Q: What does PBE give for ordered In$_{0.5}$Al$_{0.5}$N [#31] (under 4.5 GPa pressure)?
A: The volume is 13 Å³/atom.

Q: What does PBE give for ScGaAlN3 [I4mm] (-3% uniaxial strain along [110])?
A: The mean transverse strain is 0.929 %.

Q: What does PET-MAD-S 1.6+D3(BJ) (machine-learned potential) give for ZrSnS$_4$ [#10] (under 1 GPa pressure) (remark: without LO-TO splitting)?
A: The top optical phonon is 348 cm-1.

Task: estimate the MACE-MPA-0 (machine-learned potential) result for BiRuO$_3$ [#161].
Answer: shear modulus (Hill average) 36.34 GPa, Young's modulus (Hill average) 99.27 GPa, elastic constant C11 211.3 GPa, elastic constant C12 155.0 GPa, elastic constant C13 92.49 GPa and elastic constant C33 116.0 GPa